Calculated properties

The reaction [C6H4N3]* + MoCl5 → Cl* + [C6H4N3]MoCl4 at a full inhibitor layer of benzotriazole (bound by benzotriazole + OH* → C6H4N3* + H2O; 3.6 per nm²), less one molecule per cell, on amorphous Al2O3 with 7.2×10¹⁴ OH/cm² (cell footprint 1.11 nm², gas pressure set to 10 Pa) was studied in transition-state theory on HSE06-D3(BJ)//r2SCAN+rVV10 (remark: not checked against measurements; from a constrained structure, not a true saddle; one patch of a glass that a learned potential made; the slab has a lower form; the true top may be higher; with estimated vibrations), where its log10 of the net rate per site in s⁻¹ at 250 °C, ignoring competing reactions equals -2.1, its log10 of the net rate per site in s⁻¹ at 400 °C, ignoring competing reactions equals -1.9 and its log10 of the net rate per site in s⁻¹ at 550 °C, ignoring competing reactions equals -1.9.

Within B2GP-PLYP-D3(BJ)//ωB97X-D3(BJ), the dissociative (e,2e) ionization of gas-phase ZrCl4(NH3) to NH3⁺ and neutral ZrCl4 (remark: not checked against measurements) is found to have a thermochemical onset at 0 K of 11.01 eV.

Within LC-ωPBE-D3(BJ)/SMD//B3LYP-D4 with no outer waters, the aqueous conversion of [In(C2H3O3)(H2O)4]²⁺ (octahedral, singlet, ligand bound by 1 alcohol OH and 1 carboxyl O, protonated at coordinated alcohol O) to [In(C2H3O3)(H2O)5]²⁺ (pentagonal bipyramidal, singlet, ligand bound by 2 carboxyl O, protonated at alcohol O) (balanced by liquid water; ligand, in any protonation state: glycolate) (remark: not checked against measurements) is found to have a Gibbs energy change under standard-state conditions at 25 °C of 9.0 kJ mol⁻¹.

Within rev-vdW-DF2, SiHF2 adsorbed on Si-terminated hexagonal MoSi2(10-11) (remark: the surface itself rearranges; a pose with a barely broken bond is lower; some starts fell apart, so it may be short-lived) is found to have a shortest Si–Mo bond length between adsorbate and surface of 2.52 Å, a minimum Si-Si bond length between adsorbate and surface of 2.71 Å, a shortest H–Mo bond length between adsorbate and surface of 1.88 Å, a longest fluorine-silicon bond length in the adsorbate of 1.64 Å and a Si-H bond length of the adsorbed species of 1.68 Å.

The etch step (*O)3SiF + HF(g) + H2O(g) → (*O)2SiF2 + *OH + H2O(g) (HF breaking the Si-O back bond, with H2O as the proton's relay) on amorphous SiO2 surface bearing 1.4 free OH groups per square nanometer (central Si with r(Si–F) = 1.58 Å and r(Si–O) = 1.62, 1.64, 1.66 Å before reaction, scissile bond 1.66 Å, A_cell = 1.45 nm²) was studied in RPBE//r2SCAN+rVV10 (remark: not checked against measurements; one patch of a glass that a learned potential made; one site of one small amorphous model; other bonds change too; the surface is metastable, as it has a lower form), where its ΣE(isolated products) − ΣE(isolated reactants) equals -1.22 eV and its E_des of the gaseous product equals 0.14 eV.

surface decomposition of CH3CH2CH2CH* to CH3CH2CH2C* + H* on the Al termination of RuAl(100) was studied in harmonic transition-state theory on RPBE//rev-vdW-DF2, where its 200 °C forward rate constant, log10(k/s⁻¹) equals -4.1, its 300 °C forward rate constant, log10(k/s⁻¹) equals -1.1, its 400 °C forward rate constant, log10(k/s⁻¹) equals 1.0 and its lg(k_rev/s⁻¹) at 300 °C, site-normalised, unit coverages equals 5.4.

tetragonal (P42/nmc) ZrO2 with Mg on 6.25% of the cation sites and compensating vacancies on 3.12% of the O sites (stress-free, one quasi-random Zr30Mg2O62 cell) was studied in r2SCAN meta-GGA (remark: the same calculation in r2SCAN+rVV10 missed its lab check), where its mean static dielectric constant at fixed strain equals 43.2, its smallest principal component of the clamped static dielectric tensor equals 20.6, its intermediate principal static dielectric constant at constant strain equals 48.5 and its highest principal static k value at fixed strain equals 60.3.

Within ωB97M(2)//PBE0-D3(BJ), the gas-phase reaction SiH3Cl + NH3 → SiH3(NH2) + HCl (remark: not checked against measurements; the barrier from the reactants' complex may be much higher) is found to have a one-step barrier height in enthalpy at 298 K with respect to the free reactants of 58.4 kJ mol⁻¹.

Within rev-vdW-DF2, W (single atom) / free-standing pristine 1L 1H-TaS2 (as-landed position, N_sheet = 48 with PBC) is found to have a φ on the metal-atom side of 5.48 eV.

the gas-phase ion-pair formation e⁻ + Hf(NH2)(NMe2)2 → Hf(NH2)(NMe2)⁺ + NMe2⁻ + e⁻ was studied in ωB97M-V//ωB97X-D3(BJ) (remark: not checked against measurements), where its thermochemical onset at 0 K equals 9.34 eV.

Within DFT (PBEsol), the band of the N-H stretch of hydrogen-bonded NH2 bonded to two Si (the higher in wavenumber of 2 such; one mode per cell) at the reacting site after the step N-H* + MoF6 → N-MoF5* + HF on β-Si3N4(0001) surface terminated with 6.0 NH2 and 6.0 NH per nm² (1.5 nm² surface cell) (remark: the product may have lower forms) is found to have an average bond length for the stretching mode of 1.068 Å.

Within rev-vdW-DF2, the formation of C* and OH* from CH* and O* on the Mo(111) facet (remark: not checked against measurements) is found to have a surface reaction energy ΔE, each adsorbate in its own cell of 0.65 eV.

An O atom (bonded to 1 In, 1 Ga and 2 Zn; 3.48 Å from the defect) at an O vacancy holding one H (charge +1; as H on metal; the missing O was bonded to 1 In and 3 Zn; nearest metals Zn at 1.9 Å, Zn at 2.0 Å, In at 2.0 Å, Zn at 2.8 Å and Zn at 3.3 Å) in amorphous-phase InGaZnO4 was studied in r2SCAN meta-GGA (remark: such values missed their lab check; a learned potential made the glass; includes a lasting rearrangement of the glass), where its ¹⁷O quadrupolar coupling constant C_Q equals -2.92 MHz and its EFG tensor asymmetry equals 0.59.

Within r2SCAN+rVV10, the reconstructed fluorinated monoclinic ZrO2(-111) surface bearing F, after adsorption of 0.8 HF/nm² (1.33 nm² supercell) (remark: a rebuilt layer, which a real surface needn't reach; from a provisional projection) is found to have an ICOHP before modification, averaged over the intact back bonds to the F and O neighbors of surface Zr that goes on to bind 1 added F of -3.87 eV and a mean ICOHP of the retained back-bonds between surface Zr bound to 1 newly introduced F and its F and O neighbours, following modification of -3.47 eV.

a coherent epitaxial Nb film on Os(0001) (1 atomic layer) was studied in r2SCAN+rVV10, where its work function (WF) equals 5.19 eV, its d_min between first-ML atoms and substrate Os equals 2.84 Å, its Bader atomic charge averaged over the first layer equals 0.34 e, its top-layer spin magnetic moment per atom (Hirshfeld, absolute value) equals 0.17 Bohr magnetons and its d-band center of the top layer relative to the Fermi level equals 0.81 eV.

the O-site N dopant in amorphous InGaZnO (In/Ga/Zn = 10/1/1) (mean over 3 sites with 4 In around the replaced O) was studied in HSE06 hybrid DFT (remark: a learned potential made the glass; not checked against measurements, and a related check on crystals missed), where its charge-state transition level (+1/−1) referenced to the VBM equals 1.51 eV.

a normal As–As bond in the vicinity of the In0.5Ga0.5As(001)/Al2O3 interface (In0.5Ga0.5As with As termination) (1.2 Å into the In0.5Ga0.5As from interface 1, the upper As-terminated (001) face of In0.5Ga0.5As against Al2O3, total charge 0, reaction: among the atoms of As-As + H2, a step that breaks As-As and H-H and forms As-H and As-H) was studied in HISS + transition-state theory with a kT/h prefactor (remark: one path at one site in one model; a more direct path may be much lower; not checked against measurements), where its log10 of the zero-point-energy-corrected forward reaction frequency in Hz (s⁻¹) at 125 °C equals -1.2, its log10 of the zero-point-energy-corrected forward reaction frequency in Hz (s⁻¹) at 400 °C equals 4.8, its log10(k_reverse [s⁻¹]) at 125 °C, incl. ZPE equals 3.5 and its log10(k_reverse [s⁻¹]) at 400 °C, incl. ZPE equals 7.6.

W(CO)6/(2×2)-O/Ir(111) with a quarter monolayer of fcc-site O (molecularly adsorbed at 0.98 per nm²) was studied in r2SCAN+rVV10 (remark: at best metastable, as a reacted form is lower in r2SCAN+rVV10), where its surface distortion energy equals 0.01 eV, its deformation energy of the adsorbate equals 0.04 eV, its adsorbate-slab interaction energy, excluding deformation energies equals -0.90 eV and its change in nonlocal dispersion energy on adsorption equals -0.65 eV.

the elementary step SiH2I2* → SiHI2* + H* on the Si-terminated (011) surface of PtSi (axes b < a < c) was studied in harmonic transition-state theory on rev-vdW-DF2 (remark: this method missed its lab check on barriers; the barrier may be too low, as DFT didn't follow the whole path), where its 200 °C forward rate constant, log10(k/s⁻¹) equals 9.9, its 300 °C forward rate constant, log10(k/s⁻¹) equals 10.3, its 400 °C forward rate constant, log10(k/s⁻¹) equals 10.7, its lg(k_rev/s⁻¹) at 300 °C, site-normalised, unit coverages equals -1.3 and its log10 of the reactive sticking coefficient at 300 °C equals -1.8.

Within CCSD(T)//ωB97X-D3(BJ), the gas-phase dissociative ionization e⁻ + Lu(OH)3 → Lu(OH)2 + OH⁺ + 2 e⁻ (remark: not checked against measurements) is found to have a thermochemical onset at 0 K of 18.09 eV.

Within harmonic transition-state theory on optB88-vdW//rev-vdW-DF2, the reaction TiCpCl3* → Ti(cyclo[CCHCHCHCH])Cl3* + H* on Si-terminated C54-TiSi2(111) precovered with 7.3 CH3 per nm² (supercell area of 1.36 nm²) (remark: the same calculation in rev-vdW-DF2 missed its lab check on clean surfaces' barriers; the surface itself rearranges; counts from the reactant's rearranged layer; the top may be too high, as its layer is in a higher form than the reactant's; may include a further rebuilding of the surface; may be too fast, as any rise to the separated fragments isn't counted) is found to have a log10 of the probability of reaction per impinging gas molecule at 300 °C, provided the layer does not block it of -18.0.

Within DLPNO-CCSD(T)/CBS//B3LYP-D4 plus ωB97M-V/SMD solvation with no outer waters, the reaction of the [Cu(H2O)4]⁺ cation with the SO3²⁻ dianion in water to produce [Cu(SO3)(H2O)]⁻ plus 3 H2O (ligand, in any protonation state: sulfite) (remark: the same calculation in ωB97M-V/SMD missed its lab check; the method's mean absolute error on like measurements is 9.5 log units) is found to have a lg K for complex formation at 25 °C of 19.9.

A Hf atom (bonded to 7 O at 2.03 to 2.30 Å; 5.4 Å into the orthorhombic Hf0.5Zr0.5O2 from the electrode's outer plane that the polarization points towards) in a stack of orthorhombic Hf0.5Zr0.5O2 between W(001) electrodes with 6.0 more O per nm² was studied in r2SCAN meta-GGA (remark: one small model of the interface; the stack has a lower, rebuilt form), where its Bader charge on Hf in the ground state equals 2.71 e.

Within LAK on r2SCAN geometries, an O atom (bonded to 3 In and 1 Zn at 1.87 to 2.59 Å) in amorphous phase of In-Ga-Zn-O with 3:1:2 cation stoichiometry (non-defective cell, melt-quench realization 1) (remark: such values missed their lab check; a learned potential made the glass) is found to have a ¹⁷O quadrupolar coupling constant C_Q of 3.78 MHz.